Computed values

GW (G0W0@LDA) gives copper(I) tetracyanoborate (CuBC4N4) (P-43m) (-4.5% strain along [001], no Poisson relaxation) a computed band gap of 5.22 eV.